First-principles data

According to PBE+rVV10L, SiC₃(11-20) in R3m (5.6 Å film) (remark: doubtful: it includes the strain energy of another functional's geometry) has an E_surf of 1.42 J m⁻².
According to DFT-LDA, Cd₂SiO₄(010) in Pbam (14.6 Å film) has an E_surf of 1.51 J m⁻².
At the r2SCAN meta-GGA level, Zr₃MoN₄(11-20) in P-6m2 (4.7 Å film) (remark: doubtful: it includes the strain energy of another functional's geometry) shows an E_surf of 1.98 J m⁻².
According to PET-OMAD-S (machine-learned potential), ordered Ge₀.₅Si₀.₅O₂(010) in Cmmm (9.2 Å film) has an E_surf of 1.20 J m⁻².
At the DFT (PBE) level, the (0001) surface of C40 TaSi2 in P6222 (11.0 Å film) shows an E_surf of 2.36 J m⁻².
At the PET-OMAD-S (machine-learned potential) level, the (10-10) surface of Pd2Si in P-62m (22.4 Å film) shows an E_surf of 1.69 J m⁻².
At the revPBE level, fcc Ti(111) (9.5 Å film) (remark: doubtful: it includes the strain energy of another functional's geometry) shows an E_surf of 1.77 J m⁻². In experiments on Ti (phase not stated), the mean surface energy is 1.7 J/m² (high temperature, printed temperature unit doubtful).
According to r2SCAN meta-GGA, WMo₂(10-10) in P-3m1 (7.6 Å film) (remark: doubtful: it includes the strain energy of another functional's geometry) has an E_surf of 3.35 J m⁻².
At the DFT (PBE) level, rutile WO₂(001) (6.7 Å film) (remark: doubtful: it includes the strain energy of another functional's geometry) shows an E_surf of 1.53 J m⁻².
According to DFT (PBE), CdIn(010) in Cmmm (11.8 Å film) has an E_surf of 0.39 J m⁻².
At the DFT (PBEsol) level, Ru₅Rh₂(100) in C2/m (8.8 Å film) shows an E_surf of 3.09 J m⁻².
According to revPBE, the (110) surface of CsCl-type LiPd in Pm-3m (4.2 Å film) has an E_surf of 0.83 J m⁻².
At the DFT-LDA level, ordered NiGe₀.₅Si₀.₅(100) in P2₁ (13.6 Å film) shows an E_surf of 0.79 J m⁻².
At the DFT (PBE) level, ordered Sc₀.₆In₀.₄N(100) in C2/m (14.0 Å film) shows an E_surf of 2.14 J m⁻².
At the DFT-LDA level, Nb₂W₂Mo(100) in C2/m (19.4 Å film) shows an E_surf of 3.12 J m⁻².
According to DFT (PBE), orthorhombic CuS(001) (5.5 Å film) has an E_surf of 0.60 J m⁻².